{"formula": "wurtzite AlN", "sg": "P63mc", "case": "Li on Al's site next to Sc on Al's site, charge 0, spin 1, about Cs symmetry, nucleus: Al with 4 N at 1.87 to 1.91 Å, 1.91 Å from the atom with the most spin, mean of 2 alike", "xc": "PBEsol on HSE06 geometries", "²⁷Al C_Q [MHz]": 4.80, "Voronoi spin population of the atom [electrons]": 0.004}
{"formula": "α-Al2O3", "sg": "R-3c", "case": "Cl on O's site next to Si on Al's site, charge -1, spin 1/2, about C1 symmetry, nucleus: Al with 5 O at 1.80 to 1.99 Å and 1 Cl at 2.13 Å, 4.49 Å from the atom with the most spin", "xc": "PBEsol on HSE06 geometries", "²⁷Al C_Q [MHz]": -4.76, "Voronoi spin population of the atom [electrons]": 0.011}